Computed values

formula	symmetry	functional	unit cell dimension a [angstrom]	observed
Laves phase Bi₂Cs	Fd-3m, no. 227	MS2	9.636	a = 9.746 Å (C15)